Calculated properties

We ran PET-MAD-S 1.6 (machine-learned potential) on LaPS (#62) (-1.5% uniaxial strain along [100]) and found that its strain energy per atom is 1.896 meV per atom and its σ (uniaxial, tension positive) is -1.725 GPa. When the Rh-Al compound Rh5Al3 (#65) is calculated with TM, the D(E) averaged from about 0.2 eV below to about 0.2 eV above EF is 0.567 states/eV per atom. When the iron cobalt aluminum silicide Fe2Co2Al3Si (#123) is calculated with DFT-PBEsol, the DOS spin polarization near EF is -30.93 % and the maximum local spin moment is 0.431 Bohr magnetons. We ran DFT-r2SCAN on Rb2PdPtO4 (Amm2) and found that its D(E) averaged from about 0.2 eV below to about 0.2 eV above EF is 0.726 states/eV per atom. When Ga2S2Te (#109) (-3% biaxial strain in the (110) plane, other dimensions held) is calculated with DFT-r2SCAN, the calculated minimum direct band gap is 2.426 eV. When the Ti-Rh compound Ti2Rh3 (#71) is calculated with DFT-r2SCAN, the cell volume per atom is 15 Å3/atom. We ran DFT-r2SCAN on the Fe-Pt-Co compound Fe4Pt3Co (#12) and found that its D(E) averaged from about 0.2 eV below to about 0.2 eV above EF is 0.602 states/eV per atom, its DOS spin polarization near EF is -64.66 % and its maximum local spin moment is 3.307 Bohr magnetons. We ran BEEF-vdW on ordered Cd0.625Hg0.375S (#156) (P3m1 order with 38% unlike pairs) and found that its ΔEf is -0.4 eV/atom.